First-principles data

| Compound | Case | Method | Remark | Energy of reactive adsorption from the gas phase, negative for exothermic adsorption [eV] |
|---|---|---|---|---|
| hexafluorobutadiene adsorbed on fluorinated bixbyite Y2O3(111), with 3.1 bridging F per nm² | coverage 0.52 per nm², reacted: split into C4F4 (on O and Y) and 2 × F (on Y), 2 C-F bonds opened | r2SCAN+rVV10 | not checked against measurements; other products may be lower | -3.78 |
| acetylacetone (enol) adsorbed on GaN(10-10), with one NH2 on each top Ga and one H on each top N | coverage 1.01 per nm², reacted: split into C5H7O2 (unbound) and H (on N), 1 O-H bond opened | ωB97M-V//r2SCAN+rVV10 | not checked against measurements; other products may be lower | -1.26 |
| ZnEt2 adsorbed on Pt(111), with a quarter layer of O in fcc hollows (2×2) | coverage 0.94 per nm², reacted: split into ZnC2H5 (on O and Pt) and C2H5 (on O), 1 Zn-C bond opened | r2SCAN+rVV10 | not checked against measurements; other products may be lower | -3.29 |
| trifluoroacetylacetone (enol) adsorbed on bare monoclinic HfO2(-111) | coverage 0.76 per nm², reacted: split into C5H4O2F3 (on Hf) and H (on O), 1 O-H bond opened | HSE06-D3//r2SCAN+rVV10 | not checked against measurements; other products may be lower | -2.97 |
| OH on α-cristobalite SiO2(101) with 4.9 NH2/nm² | coverage 0.61 per nm², reacted: its O on 1 Si, H2N came loose from the slab, and in the surface 1 Si-N bond opened | HSE06-D3//r2SCAN+rVV10 | not checked against measurements; the surface is metastable, as it has a lower form; other products may be lower | -1.17 |
| Ti(NMe2)4 adsorbed on Ge(100)-(2×1), with one OH and one H on each dimer, and every OH on the same side of the row | coverage 0.78 per nm², reacted: split into TiC6H19N3O (with OH from the surface, unbound) and C2H6N (on Ge), 1 Ti-N bond opened | RPBE-D3//r2SCAN+rVV10 | not checked against measurements; other products may be lower | -1.23 |
| GaEt3 adsorbed on bare AlN(10-10) | coverage 1.08 per nm², reacted: split into GaC4H10 (on Al and N) and C2H5 (on Al), 1 Ga-C bond opened | r2SCAN+rVV10 | not checked against measurements; other products may be lower | -3.14 |